DFT results

## YLaGeBr2 in R3m, rhombohedral
DFT-r2SCAN results
ΔHf: -1.7 eV atom⁻¹

## Cu2MnSe4 in I-42d
DFT-r2SCAN results
ΔHf: -0.3 eV atom⁻¹